DFT results

Within DFT (r2SCAN), α-CrO2H in R-3m is found to have a largest atom-resolved magnetic moment of 2.41 Bohr magnetons, a μ_0M_s of 0.00 T and an energy of the lowest non-ferromagnetic order relative to the ferromagnetic state of -19 meV per magnetic atom.